At the HSE06 level, a (001)-oriented slab of ordered Mg2In2.5Ga0.5 (~14 Å thick, indexed on the ordered crystal's axes) shows a work function of 3.8 eV.
At the OFR2 level, rhombohedral Ag2Al3(10-11) surface (space group R-3m, rhombohedral) (10.2 Å thick) shows a work function of 4.2 eV.
According to PBEsol, the (100) surface of SrPdNiGa5 (space group Imm2) (10.0 Å film) has a work function of 4.1 eV.
According to HSE06, monoclinic TaNb4Se2S2(001) surface (space group C2/m, monoclinic) (20.8 Å thick) has a work function of 4.2 eV.
At the PBEsol level, orthorhombic ScNbB3(001) surface (space group Cmcm, orthorhombic) (10.9 Å thick) shows a work function of 3.8 eV.
According to BLYP, the (001) surface of MgLa3Al (space group Cmcm) (5.4 Å film) has a work function of 2.0 eV.
According to HISS, the (100) face of monoclinic cobalt digermanide (CoGe2) (space group C2/m, monoclinic) (10.8 Å thick) has a work function of 4.7 eV.
At the r2SCAN+rVV10 level, the (100) surface of Ta4Mo3 (space group C2/m) (5.1 Å film) shows a work function of 4.3 eV.